DFT results

crystal; symmetry; system; theory; remark; result
Lu3ScS8; P1; -; rev-vdW-DF2; doubtful: it includes the strain energy of another functional's geometry; formation energy per atom -1.89 eV/atom
Sc2IrPd; Cmmm, #65; -; HSE06; -; calculated E_g 0.00 eV
ordered PbS0.2Se0.8; R3m, #160; -; HISS; -; mean atomic volume 37.3 Å^3/atom
ordered Al0.2Ga0.8As; R3m, #160; -; AK13; -; direction-averaged hole mass m_h (harmonic mean) 0.199 m_e
Ge2SO3; Cm, #8; -; BEEF-vdW; -; formation energy per atom -1.08 eV/atom
RhNiCuAl3; P4mm; -; r2SCAN+rVV10; -; formation energy per atom -0.68 eV/atom
CaCdPH; R-3m, #166; -; PBEsol; -; mean atomic volume 18.2 Å^3/atom
Pb3SnSe4; C2/m, #12; -; PBEsol; -; lowest q = 0 optical phonon frequency ν_opt (minus sign if imaginary) 44.82 1/cm
AgCuCdSnTe4; I-4; on the lattice of AgCuZnSnTe4; HSE06; -; calculated E_g^dir 0.686 eV
GeSi2; I41/amd, #141; -; PBEsol; -; calculated E_g 0.36 eV
B6P2AsSb3; P3m1; -2.4% biaxial strain in the (10-10) plane; LDA; -; "strain energy 18.41 meV atom⁻¹; average in-plane stress (σ_xx + σ_yy)/2 (tensile > 0) -8.464 GPa"
Ba4SrN2S2; C2/m, #12; -; HSE06; -; "Voigt–Reuss–Hill shear modulus 16.15 GPa; modulus of elasticity (Hill average) 42.38 GPa; highest phonon frequency at q = 0 for the cell used in the calculation 355.5 1/cm; E_mix (ref. Sr5N2S2 and Ba5N2S2, both C2/m) 10.3 meV atom⁻¹; Poisson's ratio (Hill) 0.312; longitudinal acoustic velocity (polycrystalline average) 3.571 km/s"